{"formula": "Mg2ZnO3", "case": "(001) thin film, about 9 Å thick ({110} on the underlying cubic axes), with Cd for the outermost Mg", "xc": "GGA-PBE", "E_vac − E_CBM [eV]": 4.28}